Simulation summary

A C atom (in C11H21O2; bonded to 4 C; one of 2 alike) of reacted 2,2,6,6-tetramethyl-3,5-heptanedione (enol) (turned into C11H21O2 (with H from the slab, on Si)) on Si(100)-(2×1), with one H on each dimer atom (coverage 0.42 per nm²) was studied in r2SCAN on r2SCAN+rVV10 geometries (remark: other products may be lower), where its C Bader charge (ground state) equals 0.10 e, its Q_Bader of C (final state, incl. core-hole charge) equals -1.00 e and its change in adsorbate Bader electron population from the ground state to the core-hole state (overestimates electron transfer) equals 0.11.